First-principles data

| formula | symmetry | system | method | E − E(Immm order, 43% unlike pairs) [meV per atom] |
|---|---|---|---|---|
| lead tin selenide Pb5Sn2Se7 | Immm | Immm site ordering, fraction of unlike pairs = 48% | SOGGA11 | 0.733 |